Q: What does HSE06 with spin–orbit coupling give for the In0.125Al0.875As0.9375P0.0625/In0.1875Al0.8125As0.0625P0.9375 heterojunction on GaAs(001)?
A: The conduction-band offset (second layer minus the first layer) is -0.272 eV, the valence-band offset (first layer minus the second layer) is 0.375 eV, the computed E_g(first layer) is 1.881 eV and the computed E_g(second layer) is 1.984 eV.

Q: What does r2SCAN+rVV10 give for CuAu (101) on an α-MoB-structured WB (112) substrate?
A: The work of separation is 2.96 J m-2, the W_ad (capped at 2γ_metal) is 2.81 J m-2, the contact angle is 0 degrees and the interfacial spacing d is 1.87 Å.

Task: estimate the r2SCAN meta-GGA result for C49-TiSi2(131)/Si(111):B_Si, interface site (1.3 × 10¹⁴ atoms per square centimeter) (remark: another sort of site lies lower; an idealized interface; this method failed its lab check).
Answer: dopant segregation energy (interface minus Si bulk) -0.60 eV, impurity segregation energy at the interface with respect to the C49-TiSi2 bulk -0.01 eV, energy of the impurity in bulk C49-TiSi2 with respect to bulk silicon -0.59 eV and change in the conduction-band Schottky barrier with dopant segregation (doped − undoped) 0.03 eV

Task: estimate the r2SCAN+rVV10 result for bilayer VSe2Br2 (remark: this method failed a lab check: work of separation).
Answer: work of separation 0.232 J m-2

Task: estimate the r2SCAN+rVV10 with HSE06 band edges result for the orthorhombic SrBi2Ta2O9 (100)/cubic FeS2 (100) interface.
Answer: valence-band offset (film minus the substrate) -1.26 eV and conduction-band offset (film minus the substrate) 0.24 eV

Task: estimate the r2SCAN+rVV10 result for P4/mmm MnPt(110) on I4/mcm Co2B(110).
Answer: work of separation 4.12 J m-2, d_min (film–substrate) 2.37 Å and contact potential difference Φ(film) − Φ(substrate) -0.27 eV

Task: estimate the r2SCAN+rVV10 with HSE06 band edges result for a bilayer with MoSeTe on top of ZnPS3.
Answer: conduction-band offset (top layer minus the bottom layer) -0.029 eV

Task: estimate the r2SCAN+rVV10 result for a cubic Si (100)/orthorhombic PtGeSe (010) stack.
Answer: work of separation 1.83 J m-2, d_min (film–substrate) 2.32 Å and interfacial dipole shift -0.32 eV